At the HISS level, oxygen-vacancy–nitrogen complex near the interface of an amorphous HfO<sub>2</sub> film on amorphous InGa<sub>3</sub>Zn<sub>2</sub>O<sub>8</sub> (d<sub>int</sub> = 1.4 Å (in a-InGa<sub>3</sub>Zn<sub>2</sub>O<sub>8</sub>, from interface #1)) (remark: one site in one model; the glass itself may hold the carrier; the defect moves or rebonds away from this site; a nearby site is lower; a lower state of another sort isn't counted; includes a wider rearrangement of the stack; an unsure charge correction; the same calculation in HSE06 missed its lab check) shows a transition level above valence band of amorphous InGa3Zn2O8 (+3/+1) of 3.36 eV.